First-principles data

compound  symmetry  case  functional  remark  work function [eV]
tetragonal Au2GaSb  I-42d  (110) slab, 8.0 Å film  PBEsol  doubtful: the cells may differ in a second way, such as a distortion that only some of them made, so their differences needn't come from the stated change  4.7
Pt3Au2  -  (0001) surface slab, about 12 Å thick ({111} on the underlying cubic axes)  LDA  -  6.3
LiNbO3-type LiReO3  -  (11-20) slab, 7.6 Å film  PBEsol  -  4.5
tetragonal Hf2NbC3  I4/mmm  (001) slab, 13.6 Å film  r2SCAN  -  3.5
orthorhombic BaHg2  Imma  (110) slab, 10.8 Å film  r2SCAN  -  2.8
tetragonal BaAu2Ga2  I4/mmm  (100) slab, 9.1 Å film  HSE06  -  3.5
ZrTe3 (zirconium tritelluride)  -  neutral Zr vacancy in a sheet, 32-atom cell  EV93  doubtful  4.5
tetragonal Pd5Au4Bi  P4/mmm  (110) slab, 4.7 Å film  r2SCAN  -  5.0
tetragonal Ti5PtZn2  I4/mmm  (100) slab, 5.7 Å film  PBEsol  -  4.1
SrCuIn3  I4mm  (100) surface, 4.5 Å film  PBEsol  -  3.8
rhombohedral HfZrAsP  R3m  (11-20) slab, 7.3 Å film  LDA  -  4.2
monoclinic LaZrNbN3  P21/m  (010) slab, 9.9 Å film  r2SCAN  -  3.1
B2 ErZn  Pm-3m  (110) surface, 9.9 Å film  PBEsol  doubtful: the run may have ended in a false, metastable or unconverged electronic or spin state  3.4
tetragonal TiTa4Mo5  P4/mmm  (101) slab, 9.4 Å film  PBEsol  -  4.0
orthorhombic Ti3Al (trititanium aluminide)  Pmmn  (001) slab, 10.1 Å film  PBEsol  -  3.5
monoclinic Ti3VC2N2  C2/m  (010) slab, 7.5 Å film  PBEsol  -  3.7
tetragonal HfTaSi  P4/nmm  (100) slab, 11.3 Å film  r2SCAN  -  4.2
BeCu  Pm-3m  (110) surface, 9.4 Å film  HSE06  -  5.1
Zr6PdIn  I4/mmm  (100) surface, 4.4 Å film  PBEsol  -  3.9
tetragonal NiIn3  P42/mnm  (100) slab, 6.8 Å film  GAM  -  4.0
Lu2Au2In  P4/mbm  (100) surface, 3.9 Å film  HSE06  -  3.7
In3Se4  -  sheet  LDA  doubtful  5.2
Mo2BC  Cmcm  (001) surface, 9.1 Å film  r²SCAN+SOC  -  4.4
tetragonal CaMnSb2  P4/nmm  (101) slab, 4.0 Å film  TM  not the ground state; doubtful  4.1